Relaxed structures from a DFT study of S at the coincidence interface of Cu(111) with two sheets of 2H-MoS2

They can include metastable forms and reference structures, such as a clean host or a free molecule. Learned potentials proposed many of the starting structures, and made any amorphous part.

A slab (Cu114Mo24S49), relaxed in r2SCAN+rVV10 with the first 31 atoms held:
187
Lattice="-10.0695 4.3602 0 1.2587 -10.9005 0 0 0 34.94" pbc="T T F"
S -2.632 -4.004 15.807
S -2.005 -9.453 15.914
S -7.037 -7.276 15.914
S -3.888 -6.866 15.863
S -0.783 -6.52 15.862
S -8.925 -4.73 15.922
S -5.735 -4.347 15.862
S -7.665 -1.822 15.914
S -4.483 -1.485 15.863
S -1.377 -1.145 15.862
S -9.595 0.7 15.863
S -6.408 1.083 15.93
Cu -3.868 -6.247 18.131
Cu -1.297 -6.195 18.132
Cu -5.197 -4.064 18.132
Cu -2.632 -4.004 18.092
Cu -0.071 -3.953 18.131
Cu -3.956 -1.811 18.131
Cu -1.401 -1.752 18.132
Cu -2.593 -8.385 18.217
Cu -6.429 -6.229 18.224
Cu -8.876 -1.819 18.224
Cu -6.445 -1.847 18.217
Cu -7.65 0.378 18.24
Cu -5.176 0.36 18.24
Cu -2.66 0.397 18.224
Cu -6.398 2.511 18.24
Cu -8.927 2.581 18.217
Cu 1.121 -10.511 18.276
Cu -0.075 -8.361 18.276
Cu -7.684 -4.04 18.276
S -3.681 -8.722 6.508
S -0.535 -8.359 6.507
S -8.716 -6.543 6.508
S -5.569 -6.179 6.508
S -2.423 -5.816 6.509
S -7.457 -3.636 6.508
S -4.311 -3.272 6.509
S -1.164 -2.909 6.509
S -9.346 -1.092 6.508
S -6.199 -0.729 6.508
S -3.052 -0.366 6.508
S -8.087 1.814 6.508
Mo -2.003 -9.449 8.065
Mo -7.038 -7.269 8.065
Mo -3.891 -6.906 8.065
Mo -0.744 -6.543 8.065
Mo -8.926 -4.726 8.064
Mo -5.78 -4.362 8.065
Mo -2.633 -3.999 8.066
Mo -7.667 -1.819 8.065
Mo -4.521 -1.455 8.065
Mo -1.374 -1.092 8.065
Mo -9.555 0.725 8.065
Mo -6.409 1.088 8.065
S -3.681 -8.723 9.623
S -0.534 -8.36 9.623
S -8.716 -6.542 9.623
S -5.57 -6.179 9.623
S -2.423 -5.817 9.623
S -7.458 -3.636 9.623
S -4.312 -3.272 9.623
S -1.163 -2.908 9.624
S -9.345 -1.093 9.623
S -6.199 -0.729 9.623
S -3.052 -0.365 9.623
S -8.086 1.815 9.623
S -3.911 -6.929 12.729
S -0.73 -6.565 12.73
S -5.8 -4.37 12.731
S -2.632 -4.004 12.682
S -4.524 -1.434 12.728
S -1.365 -1.077 12.731
S -9.53 0.71 12.729
S -2.006 -9.441 12.758
S -7.047 -7.284 12.759
S -8.925 -4.731 12.772
S -7.653 -1.828 12.759
S -6.408 1.083 12.765
Mo -3.686 -8.724 14.315
Mo -0.539 -8.362 14.322
Mo -8.716 -6.553 14.322
Mo -5.572 -6.181 14.295
Mo -2.429 -5.816 14.251
Mo -7.453 -3.638 14.322
Mo -4.302 -3.273 14.251
Mo -1.164 -2.922 14.251
Mo -9.345 -1.102 14.295
Mo -6.19 -0.731 14.316
Mo -3.047 -0.368 14.294
Mo -8.087 1.802 14.316
Cu -5.133 -6.908 20.23
Cu -2.61 -6.902 20.2
Cu -0.107 -6.899 20.247
Cu -3.885 -4.741 20.152
Cu -1.371 -4.721 20.152
Cu -5.154 -2.577 20.196
Cu -2.643 -2.553 20.156
Cu -0.135 -2.534 20.196
Cu -8.938 -0.36 20.231
Cu -3.898 -0.386 20.229
Cu -1.391 -0.37 20.249
Cu -1.365 -9.089 20.273
Cu -7.674 -6.902 20.276
Cu -8.926 -4.732 20.318
Cu -6.403 -4.747 20.25
Cu -7.672 -2.562 20.276
Cu -6.415 -0.384 20.253
Cu -7.676 1.821 20.252
Cu -5.136 1.81 20.252
Cu -2.632 -5.453 22.241
Cu -3.889 -3.288 22.239
Cu -1.38 -3.284 22.24
Cu -0.123 -9.834 22.316
Cu -3.881 -7.639 22.276
Cu -1.379 -7.64 22.288
Cu -7.659 -5.459 22.324
Cu -5.134 -5.455 22.273
Cu -0.131 -5.453 22.272
Cu -8.939 -3.274 22.319
Cu -6.406 -3.281 22.287
Cu -7.68 -1.096 22.292
Cu -5.154 -1.116 22.277
Cu -2.639 -1.119 22.271
Cu -0.118 -1.108 22.289
Cu -8.936 1.086 22.274
Cu -6.411 1.077 22.287
Cu -3.894 1.064 22.293
Cu -7.657 3.264 22.289
Cu -2.637 -8.383 24.34
Cu -6.397 -6.195 24.343
Cu -3.887 -6.196 24.325
Cu -1.386 -6.195 24.329
Cu -5.148 -4.006 24.333
Cu -2.636 -4.011 24.315
Cu -0.12 -4.011 24.326
Cu -8.936 -1.824 24.344
Cu -6.415 -1.83 24.341
Cu -3.898 -1.841 24.328
Cu -1.379 -1.84 24.328
Cu -5.157 0.339 24.339
Cu -2.642 0.334 24.346
Cu -7.673 0.35 24.339
Cu -8.92 2.526 24.34
Cu -6.405 2.524 24.338
Cu 1.14 -10.559 24.351
Cu -0.129 -8.38 24.355
Cu -7.668 -4.004 24.352
Cu -1.389 -9.116 26.409
Cu -7.676 -6.922 26.378
Cu -5.148 -6.936 26.386
Cu -2.635 -6.937 26.383
Cu -0.116 -6.918 26.376
Cu -6.407 -4.75 26.375
Cu -3.894 -4.753 26.364
Cu -8.925 -4.738 26.382
Cu -1.38 -4.743 26.368
Cu -7.667 -2.554 26.391
Cu -5.157 -2.552 26.401
Cu -2.648 -2.562 26.376
Cu -0.127 -2.559 26.369
Cu -8.926 -0.373 26.388
Cu -6.408 -0.378 26.404
Cu -3.908 -0.385 26.4
Cu -1.389 -0.383 26.388
Cu -7.66 1.792 26.405
Cu -5.153 1.782 26.401
Cu -0.089 -9.823 28.414
Cu -3.894 -7.629 28.422
Cu -1.355 -7.627 28.411
Cu -7.672 -5.469 28.42
Cu -5.153 -5.478 28.416
Cu -2.632 -5.474 28.411
Cu -0.125 -5.462 28.416
Cu -8.928 -3.286 28.423
Cu -6.423 -3.323 28.412
Cu -3.889 -3.327 28.404
Cu -1.387 -3.295 28.412
Cu -7.697 -1.119 28.423
Cu -2.621 -1.128 28.419
Cu -0.127 -1.107 28.419
Cu -8.969 1.083 28.41
Cu -7.696 3.275 28.413
Cu -5.157 -1.198 28.49
Cu -6.49 1.114 28.488
Cu -3.825 1.109 28.49
S -5.163 0.342 30.069

A slab (Cu114Mo24S49), relaxed in r2SCAN+rVV10 with the first 31 atoms held:
187
Lattice="-10.0695 4.3602 0 1.2587 -10.9005 0 0 0 34.94" pbc="T T F"
S -2.632 -4.004 15.807
S -2.005 -9.453 15.914
S -7.037 -7.276 15.914
S -3.888 -6.866 15.863
S -0.783 -6.52 15.862
S -8.925 -4.73 15.922
S -5.735 -4.347 15.862
S -7.665 -1.822 15.914
S -4.483 -1.485 15.863
S -1.377 -1.145 15.862
S -9.595 0.7 15.863
S -6.408 1.083 15.93
Cu -3.868 -6.247 18.131
Cu -1.297 -6.195 18.132
Cu -5.197 -4.064 18.132
Cu -2.632 -4.004 18.092
Cu -0.071 -3.953 18.131
Cu -3.956 -1.811 18.131
Cu -1.401 -1.752 18.132
Cu -2.593 -8.385 18.217
Cu -6.429 -6.229 18.224
Cu -8.876 -1.819 18.224
Cu -6.445 -1.847 18.217
Cu -7.65 0.378 18.24
Cu -5.176 0.36 18.24
Cu -2.66 0.397 18.224
Cu -6.398 2.511 18.24
Cu -8.927 2.581 18.217
Cu 1.121 -10.511 18.276
Cu -0.075 -8.361 18.276
Cu -7.684 -4.04 18.276
S -3.681 -8.722 6.511
S -0.534 -8.358 6.511
S -8.716 -6.542 6.511
S -5.569 -6.178 6.511
S -2.422 -5.815 6.512
S -7.457 -3.635 6.511
S -4.31 -3.272 6.512
S -1.164 -2.908 6.512
S -9.345 -1.091 6.511
S -6.198 -0.728 6.511
S -3.051 -0.365 6.511
S -8.086 1.815 6.511
Mo -2.003 -9.449 8.068
Mo -7.037 -7.268 8.068
Mo -3.891 -6.905 8.069
Mo -0.744 -6.542 8.069
Mo -8.925 -4.725 8.068
Mo -5.779 -4.362 8.069
Mo -2.632 -3.998 8.07
Mo -7.667 -1.818 8.068
Mo -4.52 -1.454 8.069
Mo -1.373 -1.091 8.069
Mo -9.554 0.725 8.069
Mo -6.408 1.089 8.068
S -3.681 -8.723 9.626
S -0.534 -8.359 9.626
S -8.715 -6.541 9.627
S -5.569 -6.179 9.627
S -2.422 -5.816 9.627
S -7.458 -3.635 9.626
S -4.311 -3.271 9.627
S -1.163 -2.908 9.627
S -9.345 -1.092 9.627
S -6.199 -0.728 9.627
S -3.051 -0.364 9.627
S -8.086 1.815 9.626
S -3.911 -6.928 12.729
S -0.73 -6.565 12.731
S -5.801 -4.37 12.731
S -2.632 -4.004 12.681
S -4.525 -1.434 12.729
S -1.365 -1.077 12.731
S -9.53 0.711 12.729
S -2.006 -9.441 12.759
S -7.047 -7.284 12.758
S -8.925 -4.73 12.772
S -7.653 -1.827 12.758
S -6.408 1.083 12.766
Mo -3.686 -8.723 14.316
Mo -0.539 -8.362 14.322
Mo -8.715 -6.553 14.322
Mo -5.573 -6.182 14.295
Mo -2.429 -5.815 14.25
Mo -7.452 -3.637 14.322
Mo -4.302 -3.274 14.25
Mo -1.164 -2.922 14.251
Mo -9.344 -1.102 14.295
Mo -6.192 -0.732 14.316
Mo -3.046 -0.368 14.295
Mo -8.088 1.803 14.316
Cu -5.132 -6.91 20.23
Cu -2.608 -6.902 20.199
Cu -0.106 -6.899 20.248
Cu -6.4 -4.747 20.248
Cu -3.885 -4.741 20.153
Cu -1.371 -4.72 20.152
Cu -5.154 -2.578 20.197
Cu -2.644 -2.552 20.153
Cu -0.135 -2.536 20.199
Cu -8.936 -0.357 20.23
Cu -3.898 -0.386 20.23
Cu -1.392 -0.369 20.248
Cu -1.364 -9.089 20.276
Cu -7.674 -6.904 20.274
Cu -8.926 -4.732 20.319
Cu -7.672 -2.562 20.275
Cu -6.415 -0.385 20.25
Cu -7.677 1.822 20.253
Cu -5.135 1.81 20.252
Cu -2.631 -5.453 22.24
Cu -3.888 -3.289 22.239
Cu -1.386 -3.283 22.24
Cu -0.121 -9.832 22.322
Cu -3.878 -7.641 22.278
Cu -1.377 -7.64 22.293
Cu -7.657 -5.461 22.318
Cu -5.136 -5.458 22.271
Cu -0.13 -5.45 22.267
Cu -8.938 -3.275 22.32
Cu -6.407 -3.282 22.289
Cu -7.68 -1.098 22.292
Cu -5.156 -1.117 22.274
Cu -2.637 -1.117 22.273
Cu -0.119 -1.105 22.284
Cu -8.937 1.086 22.279
Cu -6.41 1.077 22.281
Cu -3.891 1.065 22.295
Cu -7.656 3.266 22.291
Cu 1.145 -10.558 24.349
Cu -2.633 -8.383 24.349
Cu -6.397 -6.193 24.35
Cu -3.883 -6.195 24.325
Cu -1.383 -6.192 24.325
Cu -5.148 -4.012 24.324
Cu -2.636 -4.013 24.32
Cu -0.125 -4.012 24.324
Cu -8.943 -1.826 24.345
Cu -6.419 -1.833 24.341
Cu -3.896 -1.839 24.323
Cu -1.375 -1.836 24.328
Cu -5.156 0.338 24.331
Cu -7.672 0.352 24.334
Cu -8.926 2.531 24.336
Cu -6.402 2.522 24.336
Cu -0.124 -8.378 24.365
Cu -7.673 -4.012 24.351
Cu -2.639 0.335 24.355
Cu -1.379 -9.11 26.419
Cu -7.666 -6.924 26.384
Cu -5.138 -6.931 26.387
Cu -2.625 -6.929 26.394
Cu -0.133 -6.925 26.399
Cu -8.935 -4.753 26.408
Cu -6.408 -4.743 26.378
Cu -3.895 -4.743 26.365
Cu -1.38 -4.742 26.369
Cu -7.683 -2.566 26.39
Cu -5.157 -2.567 26.37
Cu -2.638 -2.555 26.376
Cu -0.12 -2.566 26.373
Cu -8.93 -0.378 26.377
Cu -6.418 -0.383 26.379
Cu -3.902 -0.381 26.396
Cu -1.374 -0.377 26.399
Cu -7.673 1.802 26.378
Cu -5.146 1.783 26.397
Cu -3.913 -7.639 28.428
Cu -7.641 -5.482 28.414
Cu -5.145 -5.468 28.415
Cu -2.642 -5.441 28.403
Cu -0.12 -5.439 28.406
Cu -8.91 -3.278 28.429
Cu -6.414 -3.298 28.416
Cu -3.903 -3.288 28.408
Cu -1.38 -3.281 28.413
Cu -7.684 -1.113 28.422
Cu -5.183 -1.133 28.407
Cu -2.64 -1.138 28.424
Cu -0.096 -1.128 28.41
Cu -8.932 1.072 28.418
Cu -6.444 1.057 28.408
Cu -7.661 3.246 28.423
Cu -0.061 -9.867 28.499
Cu -1.378 -7.583 28.493
Cu -3.961 1.03 28.488
S -1.394 -9.11 30.091

A slab (Cu113Mo24S49), relaxed in r2SCAN+rVV10 with the first 31 atoms held:
186
Lattice="-10.0695 4.3602 0 1.2587 -10.9005 0 0 0 34.94" pbc="T T F"
S -2.632 -4.004 15.807
S -2.005 -9.453 15.914
S -7.037 -7.276 15.914
S -3.888 -6.866 15.863
S -0.783 -6.52 15.862
S -8.925 -4.73 15.922
S -5.735 -4.347 15.862
S -7.665 -1.822 15.914
S -4.483 -1.485 15.863
S -1.377 -1.145 15.862
S -9.595 0.7 15.863
S -6.408 1.083 15.93
Cu -3.868 -6.247 18.131
Cu -1.297 -6.195 18.132
Cu -5.197 -4.064 18.132
Cu -2.632 -4.004 18.092
Cu -0.071 -3.953 18.131
Cu -3.956 -1.811 18.131
Cu -1.401 -1.752 18.132
Cu -2.593 -8.385 18.217
Cu -6.429 -6.229 18.224
Cu -8.876 -1.819 18.224
Cu -6.445 -1.847 18.217
Cu -7.65 0.378 18.24
Cu -5.176 0.36 18.24
Cu -2.66 0.397 18.224
Cu -6.398 2.511 18.24
Cu -8.927 2.581 18.217
Cu 1.121 -10.511 18.276
Cu -0.075 -8.361 18.276
Cu -7.684 -4.04 18.276
S -3.681 -8.721 6.51
S -0.535 -8.357 6.51
S -8.716 -6.541 6.51
S -5.569 -6.177 6.51
S -2.423 -5.814 6.511
S -7.457 -3.634 6.51
S -4.31 -3.27 6.511
S -1.164 -2.907 6.511
S -9.345 -1.09 6.51
S -6.198 -0.727 6.51
S -3.052 -0.364 6.511
S -8.087 1.817 6.51
Mo -2.003 -9.447 8.067
Mo -7.038 -7.267 8.067
Mo -3.891 -6.904 8.068
Mo -0.744 -6.541 8.068
Mo -8.926 -4.724 8.067
Mo -5.779 -4.36 8.068
Mo -2.632 -3.997 8.069
Mo -7.667 -1.817 8.067
Mo -4.52 -1.453 8.068
Mo -1.373 -1.09 8.068
Mo -9.555 0.726 8.068
Mo -6.408 1.09 8.067
S -3.681 -8.721 9.625
S -0.534 -8.358 9.625
S -8.715 -6.54 9.626
S -5.57 -6.177 9.626
S -2.422 -5.815 9.626
S -7.458 -3.634 9.626
S -4.311 -3.27 9.626
S -1.163 -2.907 9.626
S -9.345 -1.091 9.626
S -6.199 -0.727 9.626
S -3.052 -0.363 9.626
S -8.086 1.817 9.626
S -3.911 -6.928 12.729
S -0.73 -6.565 12.731
S -5.8 -4.37 12.731
S -2.632 -4.004 12.681
S -4.525 -1.434 12.729
S -1.365 -1.076 12.731
S -9.53 0.711 12.728
S -2.006 -9.44 12.759
S -7.047 -7.284 12.759
S -8.925 -4.73 12.772
S -7.653 -1.827 12.759
S -6.408 1.083 12.766
Mo -3.686 -8.723 14.316
Mo -0.538 -8.362 14.322
Mo -8.715 -6.552 14.322
Mo -5.572 -6.182 14.295
Mo -2.429 -5.815 14.251
Mo -7.453 -3.638 14.322
Mo -4.302 -3.273 14.251
Mo -1.164 -2.923 14.251
Mo -9.345 -1.101 14.294
Mo -6.191 -0.731 14.316
Mo -3.047 -0.368 14.295
Mo -8.087 1.803 14.316
Cu -5.134 -6.908 20.229
Cu -2.609 -6.904 20.196
Cu -3.885 -4.741 20.155
Cu -1.371 -4.722 20.154
Cu -5.155 -2.578 20.197
Cu -2.645 -2.553 20.155
Cu -0.136 -2.535 20.196
Cu -8.938 -0.36 20.228
Cu -6.414 -0.384 20.25
Cu -3.897 -0.388 20.228
Cu -5.135 1.81 20.25
Cu -1.365 -9.09 20.275
Cu -7.675 -6.904 20.276
Cu -0.106 -6.901 20.252
Cu -8.927 -4.732 20.317
Cu -6.403 -4.747 20.253
Cu -7.67 -2.562 20.276
Cu -1.39 -0.369 20.251
Cu -7.676 1.821 20.25
Cu -2.63 -5.46 22.238
Cu -3.888 -3.291 22.238
Cu -1.381 -3.287 22.237
Cu -0.119 -9.835 22.319
Cu -3.88 -7.642 22.275
Cu -1.38 -7.644 22.294
Cu -7.659 -5.461 22.32
Cu -5.135 -5.46 22.275
Cu -0.128 -5.454 22.273
Cu -8.935 -3.277 22.319
Cu -6.405 -3.282 22.296
Cu -7.679 -1.096 22.29
Cu -5.154 -1.117 22.274
Cu -2.637 -1.122 22.273
Cu -0.116 -1.111 22.293
Cu -8.936 1.083 22.273
Cu -6.41 1.075 22.281
Cu -3.895 1.061 22.289
Cu -7.656 3.261 22.29
Cu -2.639 -8.386 24.342
Cu -6.402 -6.192 24.341
Cu -3.889 -6.194 24.324
Cu -1.387 -6.197 24.332
Cu -5.148 -4.01 24.334
Cu -2.638 -4.018 24.309
Cu -0.127 -4.013 24.323
Cu -8.939 -1.829 24.342
Cu -6.416 -1.831 24.344
Cu -3.895 -1.846 24.324
Cu -1.374 -1.846 24.333
Cu -7.675 0.348 24.334
Cu -5.155 0.336 24.333
Cu -2.637 0.33 24.34
Cu -8.922 2.525 24.342
Cu -6.406 2.525 24.333
Cu 1.149 -10.562 24.357
Cu -0.126 -8.383 24.357
Cu -7.671 -4.006 24.358
Cu -1.392 -9.12 26.399
Cu -7.655 -6.934 26.401
Cu -5.148 -6.919 26.379
Cu -2.644 -6.938 26.39
Cu -0.124 -6.932 26.379
Cu -1.388 -4.753 26.368
Cu -8.93 -4.748 26.395
Cu -6.416 -4.741 26.379
Cu -3.898 -4.739 26.37
Cu -5.159 -2.556 26.392
Cu -2.631 -2.573 26.369
Cu -0.109 -2.571 26.391
Cu -7.676 -2.549 26.399
Cu -8.943 -0.385 26.379
Cu -6.417 -0.376 26.38
Cu -3.892 -0.399 26.378
Cu -1.373 -0.391 26.38
Cu -7.663 1.791 26.378
Cu -5.162 1.785 26.377
Cu -0.127 -9.834 28.425
Cu -1.377 -7.656 28.415
Cu -3.891 -7.648 28.436
Cu -7.671 -5.483 28.427
Cu -5.156 -5.47 28.408
Cu -2.647 -5.479 28.411
Cu -0.126 -5.48 28.407
Cu -8.926 -3.292 28.426
Cu -6.413 -3.298 28.417
Cu -3.894 -3.287 28.413
Cu -1.371 -3.304 28.412
Cu -7.681 -1.119 28.441
Cu -5.15 -1.125 28.441
Cu -2.631 -1.121 28.408
Cu -0.12 -1.116 28.417
Cu -8.94 1.064 28.438
Cu -3.889 1.058 28.441
Cu -7.67 3.25 28.442
S -6.396 1.05 28.666

A slab (Cu114Mo24S49), relaxed in r2SCAN+rVV10 with the first 31 atoms held:
187
Lattice="-10.0695 4.3602 0 1.2587 -10.9005 0 0 0 34.94" pbc="T T F"
S -2.632 -4.004 15.807
S -2.005 -9.453 15.914
S -7.037 -7.276 15.914
S -3.888 -6.866 15.863
S -0.783 -6.52 15.862
S -8.925 -4.73 15.922
S -5.735 -4.347 15.862
S -7.665 -1.822 15.914
S -4.483 -1.485 15.863
S -1.377 -1.145 15.862
S -9.595 0.7 15.863
S -6.408 1.083 15.93
Cu -3.868 -6.247 18.131
Cu -1.297 -6.195 18.132
Cu -5.197 -4.064 18.132
Cu -2.632 -4.004 18.092
Cu -0.071 -3.953 18.131
Cu -3.956 -1.811 18.131
Cu -1.401 -1.752 18.132
Cu -2.593 -8.385 18.217
Cu -6.429 -6.229 18.224
Cu -8.876 -1.819 18.224
Cu -6.445 -1.847 18.217
Cu -7.65 0.378 18.24
Cu -5.176 0.36 18.24
Cu -2.66 0.397 18.224
Cu -6.398 2.511 18.24
Cu -8.927 2.581 18.217
Cu 1.121 -10.511 18.276
Cu -0.075 -8.361 18.276
Cu -7.684 -4.04 18.276
S -1.164 -2.916 4.633
S -3.68 -8.729 6.506
S -0.534 -8.363 6.509
S -8.719 -6.548 6.509
S -5.571 -6.188 6.51
S -2.425 -5.821 6.51
S -7.456 -3.643 6.506
S -4.308 -3.283 6.51
S -9.342 -1.096 6.509
S -6.195 -0.737 6.509
S -3.047 -0.371 6.509
S -8.086 1.803 6.509
S -1.163 -2.916 6.558
Mo -2.006 -9.457 8.065
Mo -7.04 -7.278 8.067
Mo -3.888 -6.916 8.065
Mo -0.744 -6.546 8.067
Mo -8.921 -4.733 8.065
Mo -5.781 -4.366 8.065
Mo -2.656 -4.024 8.081
Mo -7.668 -1.829 8.065
Mo -4.517 -1.463 8.067
Mo -1.376 -1.068 8.08
Mo -9.525 0.705 8.08
Mo -6.407 1.085 8.065
S -3.681 -8.73 9.624
S -0.533 -8.368 9.621
S -8.705 -6.539 9.634
S -5.568 -6.186 9.621
S -2.423 -5.837 9.634
S -7.457 -3.642 9.624
S -4.324 -3.276 9.634
S -1.162 -2.915 9.607
S -9.34 -1.113 9.634
S -6.199 -0.735 9.621
S -3.062 -0.364 9.634
S -8.073 1.814 9.634
S -3.911 -6.929 12.729
S -0.73 -6.565 12.731
S -5.801 -4.371 12.731
S -2.632 -4.004 12.681
S -4.525 -1.434 12.729
S -1.365 -1.077 12.731
S -9.53 0.71 12.729
S -2.006 -9.441 12.759
S -7.047 -7.284 12.76
S -8.925 -4.731 12.773
S -7.653 -1.828 12.759
S -6.408 1.082 12.766
Mo -3.686 -8.723 14.316
Mo -0.538 -8.362 14.322
Mo -8.715 -6.553 14.322
Mo -5.572 -6.182 14.295
Mo -2.429 -5.817 14.251
Mo -7.452 -3.638 14.322
Mo -4.302 -3.274 14.251
Mo -1.164 -2.923 14.251
Mo -9.345 -1.102 14.295
Mo -6.191 -0.731 14.316
Mo -3.047 -0.369 14.295
Mo -8.087 1.802 14.316
Cu -5.134 -6.909 20.23
Cu -2.609 -6.903 20.198
Cu -0.106 -6.898 20.249
Cu -6.402 -4.747 20.25
Cu -3.885 -4.742 20.153
Cu -1.37 -4.721 20.153
Cu -5.155 -2.577 20.198
Cu -2.646 -2.553 20.153
Cu -0.137 -2.534 20.197
Cu -8.937 -0.358 20.229
Cu -3.898 -0.387 20.229
Cu -1.392 -0.369 20.249
Cu -1.365 -9.089 20.276
Cu -7.675 -6.903 20.276
Cu -8.927 -4.731 20.318
Cu -7.671 -2.561 20.276
Cu -6.416 -0.384 20.253
Cu -7.677 1.822 20.253
Cu -5.137 1.81 20.253
Cu -2.632 -5.456 22.24
Cu -3.89 -3.289 22.24
Cu -1.384 -3.283 22.239
Cu -0.122 -9.834 22.318
Cu -3.881 -7.638 22.276
Cu -1.379 -7.639 22.29
Cu -7.659 -5.459 22.319
Cu -5.136 -5.458 22.272
Cu -0.13 -5.45 22.271
Cu -8.937 -3.274 22.319
Cu -6.407 -3.282 22.29
Cu -7.682 -1.095 22.292
Cu -5.156 -1.116 22.276
Cu -2.64 -1.12 22.271
Cu -0.12 -1.106 22.289
Cu -8.938 1.087 22.276
Cu -6.411 1.078 22.287
Cu -3.894 1.064 22.292
Cu -7.658 3.265 22.292
Cu -2.636 -8.383 24.339
Cu -6.401 -6.192 24.347
Cu -3.888 -6.194 24.328
Cu -1.383 -6.193 24.331
Cu -5.15 -4.013 24.331
Cu -2.637 -4.016 24.315
Cu -0.125 -4.01 24.328
Cu -8.94 -1.826 24.347
Cu -6.419 -1.834 24.34
Cu -3.898 -1.844 24.327
Cu -1.378 -1.842 24.33
Cu -5.158 0.337 24.338
Cu -2.64 0.331 24.346
Cu -7.676 0.35 24.339
Cu -8.925 2.528 24.34
Cu -6.406 2.525 24.338
Cu 1.144 -10.559 24.354
Cu -0.124 -8.379 24.354
Cu -7.672 -4.01 24.355
Cu -1.381 -9.113 26.392
Cu -7.668 -6.925 26.392
Cu -5.15 -6.927 26.386
Cu -2.637 -6.929 26.382
Cu -0.125 -6.925 26.389
Cu -8.932 -4.746 26.396
Cu -6.412 -4.744 26.389
Cu -3.896 -4.746 26.376
Cu -1.381 -4.744 26.376
Cu -7.678 -2.562 26.392
Cu -5.16 -2.566 26.383
Cu -2.64 -2.567 26.376
Cu -0.12 -2.563 26.382
Cu -8.935 -0.38 26.387
Cu -6.419 -0.385 26.388
Cu -3.901 -0.392 26.386
Cu -1.379 -0.389 26.389
Cu -7.671 1.797 26.388
Cu -5.155 1.79 26.388
Cu -0.124 -9.835 28.429
Cu -3.898 -7.654 28.425
Cu -1.384 -7.654 28.425
Cu -7.674 -5.472 28.43
Cu -5.155 -5.472 28.422
Cu -2.641 -5.472 28.417
Cu -0.127 -5.47 28.422
Cu -8.937 -3.291 28.43
Cu -6.418 -3.291 28.426
Cu -3.9 -3.293 28.417
Cu -1.383 -3.292 28.417
Cu -7.679 -1.11 28.427
Cu -5.161 -1.114 28.425
Cu -2.643 -1.115 28.422
Cu -0.123 -1.112 28.425
Cu -8.935 1.071 28.425
Cu -6.418 1.068 28.427
Cu -3.901 1.064 28.427
Cu -7.673 3.249 28.427
